{"compound": "BaSrAl4S8", "space_group": "C222, #21", "method": "HSE06", "remark": "doubtful: it includes the strain energy of another functional's geometry", "energy of mixing from BaAl2S4 and SrAl2S4 in the Cccm structure [meV/atom]": 1.191}